Relaxed structures from a DFT study of the reaction Cl* + H* → HCl(g) (recombinative desorption) at two neighbouring top atoms (Ge-Cl and Sn-H) on otherwise H-covered Ge(111)

They can include metastable forms and reference structures, such as a clean host or a free molecule. Learned potentials proposed many of the starting structures, and made any amorphous part.

A slab (ClGe71H17Sn), relaxed in r2SCAN+rVV10 with the first 27 atoms held:
90
Lattice="12.0007 0 0 -6.0004 10.3929 0 0 0 30" pbc="T T F"
H 0 0 6
H 4 0 6
H 8.001 0 6
H -2 3.464 6
H 2 3.464 6
H 6 3.464 6
H -4 6.929 6
H 0 6.929 6
H 4 6.929 6
Ge 0 0 7.54
Ge 4 0 7.54
Ge 8.001 0 7.54
Ge -2 3.464 7.54
Ge 2 3.464 7.54
Ge 6 3.464 7.54
Ge -4 6.929 7.54
Ge 0 6.929 7.54
Ge 4 6.929 7.54
Ge 0 2.309 8.357
Ge 4 2.309 8.357
Ge 8.001 2.309 8.357
Ge -2 5.774 8.357
Ge 2 5.774 8.357
Ge 6 5.774 8.357
Ge -4 9.238 8.357
Ge 0 9.238 8.357
Ge 4 9.238 8.357
Ge 0.002 2.307 10.795
Ge 4.003 2.306 10.795
Ge 8.004 2.307 10.795
Ge -1.997 5.772 10.795
Ge 2.002 5.772 10.794
Ge 6.004 5.772 10.791
Ge -3.997 9.238 10.792
Ge 0.002 9.237 10.794
Ge 4.003 9.238 10.794
Ge 2.003 1.151 11.615
Ge 6.005 1.152 11.613
Ge 10.006 1.153 11.619
Ge 0.004 4.615 11.616
Ge 4.005 4.617 11.606
Ge 8.005 4.617 11.608
Ge -1.996 8.082 11.609
Ge 2.004 8.082 11.611
Ge 6.005 8.081 11.605
Ge 4.009 4.614 14.048
Ge 6.011 8.082 14.046
Ge 2.007 1.145 14.062
Ge 6.008 1.15 14.059
Ge 10.008 1.151 14.069
Ge 0.005 4.614 14.065
Ge 8.007 4.616 14.051
Ge -1.998 8.083 14.053
Ge 2.007 8.082 14.057
Ge -1.997 3.462 14.883
Ge 2.013 3.457 14.87
Ge 6.009 3.461 14.871
Ge -3.994 6.923 14.871
Ge 0.005 6.927 14.868
Ge 4.012 6.925 14.861
Ge -5.993 10.384 14.885
Ge -1.99 10.388 14.881
Ge 2.008 10.388 14.882
Ge 2.085 3.473 17.309
Ge 6.012 3.461 17.309
Ge 9.939 3.502 17.322
Ge -3.993 6.925 17.31
Ge -0.014 6.934 17.311
Ge 4.036 6.935 17.303
Ge 6.01 10.31 17.324
Ge -1.992 10.388 17.322
Ge 2.013 10.388 17.324
Ge 2.027 5.788 18.015
Ge 4.045 2.304 18.109
Ge 7.986 2.307 18.104
Ge -2.011 5.788 18.108
Ge 6.018 5.764 18.104
Ge -3.979 9.209 18.105
Ge 0.012 9.236 18.109
Ge 4.002 9.212 18.112
Sn 0.007 2.308 18.3
H 4.036 2.309 19.648
H 7.99 2.313 19.645
H -2.006 5.788 19.648
H 6.018 5.769 19.643
H -3.98 9.207 19.646
H 0.008 9.228 19.649
H 4.013 9.204 19.651
H 0.014 2.291 20.018
Cl 2.022 5.77 20.215
